First-principles data

crystal	space group	theory	remark	result
AgAuBeS4Si	I-4	DD-PBE0	-	computed band gap 2.75 eV
AlAuTa	I4mm	PBEsol	-	computed band gap 0.00 eV
Pb3Bi2Te6	R-3m	LDA	-	lowest optical phonon at the zone centre (negative if imaginary) 23.79 cm⁻¹
GaPS2Sc4	P2/m	r²SCAN	-	mean distance from the Sc site to its 6 nearest neighbours 2.662 Å
ordered MgMnSe0.5Te1.5	P-4m2	PBEsol	not the ground state; without LO-TO splitting	top optical phonon 291 cm-1
Pt2Zn5Au	I4/mmm	PET-OMAD-S (machine-learned potential)	-	bulk modulus 134 GPa
Rb3SbTe3	R3m	PBEsol	-	energy of formation -0.72 eV/atom
RuPdSi2	Pmc21	r2SCAN+rVV10	-	volume 13.9 Å³/atom